Computed values

Within PBEsol, a sheet of ZrSe2 is found to have an ionization energy of 5.5 eV.